Calculated properties

r2SCAN meta-GGA predicts that NdRbSe₃Zn in Cmcm (remark: no self-trapped carrier was found) has an energy gain upon hole self-trapping of 0.00 eV.
r2SCAN meta-GGA gives the Hᵢ defect in L12 TiZn₃ in Pm3̄m a total magnetic moment of the cell with one extra H atom relative to the pristine cell of 0.00 μB.
r2SCAN meta-GGA predicts that BaCaTi2O6 in I4mm has a ΔHf of -3.38 eV/atom.
r²SCAN+rVV10 gives the Cd₂MgTe₃ (133̄) surface in Cc a surface energy of 0.41 J/m2.